Simulation summary

With PBEsol, we obtain for H_O (next to 1 Mo) in ordered W0.5Mo0.5O3 (P4mm) (1 out of 24) a lattice constant a of 5.307 Å, a lattice constant c of 3.919 Å, a mean distance from the doped site to its nearest neighbour of 1.738 Å and a change in volume per atom of -1.000 %.
With r2SCAN, we obtain for Pb7S6Se (C2/m) a lattice constant a of 18.51 Å, a lattice constant b of 4.245 Å, a lattice constant c of 10.40 Å, a density of 7.550 g/cm³, a mean distance to the nearest neighbour of 2.986 Å and a β of the conventional cell of 112.0 °.
With r2SCAN, we obtain for B_C (next to 2 Hf and 4 Ta) in hafnium tantalum carbide (HfTa3C4) (Pm-3m) (1 out of 16) a lattice constant a of 4.508 Å, a mean distance from the doped site to its 6 nearest neighbours of 2.257 Å and a change in volume per atom of 0.510 %.
With PBEsol, we obtain for As substituting for Se (site 1 of 2) in Cu2ZnSnSSe3 (Cm) (1 in 12) a lattice constant a of 7.897 Å, a lattice constant b of 7.881 Å, a lattice constant c of 6.853 Å, a mean distance from the doped site to its 4 nearest neighbours of 2.424 Å and a change in volume per atom of -0.101 %.